praseodymium-doped tetragonal ZrO₂ (space group P42/nmc) with Pr on 6.25% of its cation sites and compensating vacancies on 1.56% of its O sites, unstressed, disorder represented by a single Zr₃₀Pr₂O₆₃ quasirandom cell by r²SCAN+rVV10 -> effective number of nearest neighbors of Pr 7.3, average bond length of Pr 2.386 angstrom, effective number of nearest neighbors of Zr 6.6, average bond length of Zr 2.153 angstrom, effective number of nearest neighbors of O 3.3, average bond length of O 2.161 angstrom